antifluorite Li2S in Fm-3m, (110) slab, d_slab = 8.1 Å by rSCAN -> E_surf 0.57 J m⁻²
alpha-MoB2 in P6/mmm, (10-11) slab, d_slab = 6.1 Å by r2SCAN meta-GGA -> E_surf 1.12 J m⁻²
MgO, (001) slab, d_slab = 17.0 Å by LDA (VWN) (remark: doubtful: it includes the strain energy of another functional's geometry) -> E_surf 1.24 J m⁻² [observed: surface energy = 1.15 J/m² (single crystal, (001) face, 298 K, in air, cleavage)]
rock-salt BaSe in Fm-3m, (001) slab, d_slab = 16.7 Å by SevenNet-0 (machine-learned potential) -> E_surf 0.24 J m⁻²
dhcp Co, (0001) slab, d_slab = 9.9 Å by DFT (PBE) (remark: doubtful: it includes the strain energy of another functional's geometry) -> E_surf 2.10 J m⁻² [observed: Co (Fm-3m): mean surface energy = 2.282 J/m² (high temperature, near melting point)]
RbAuS in Cmcm, (100) slab, d_slab = 16.5 Å by SevenNet-l3i5 (machine-learned potential) -> E_surf 0.12 J m⁻²
LaB6 in Pm-3m, (110) surface, 8.8 Å film by DFT (PBE) (remark: doubtful: it includes the strain energy of another functional's geometry) -> E_surf 2.81 J m⁻²
Ti3CN2 in C2/m, (100) slab, d_slab = 13.5 Å by r2SCAN meta-GGA -> E_surf 3.49 J m⁻²
Mg2Pt3O8 in R-3m, (0001) slab, d_slab = 9.7 Å by SevenNet-l3i5 (machine-learned potential) -> E_surf 0.54 J m⁻²
orthorhombic FeB4, (001) slab, d_slab = 9.0 Å by DFT (PBE) (remark: doubtful) -> E_surf 2.48 J m⁻²
ordered Sn0.5Ge0.5O2 in Pmn21, (100) slab, d_slab = 9.3 Å by rigid-ion Morse (force field) -> E_surf 2.18 J m⁻²
VNbO4 in P-421m, (100) slab, d_slab = 4.7 Å by CHGNet 0.3.0 (machine-learned potential) -> E_surf 0.66 J m⁻²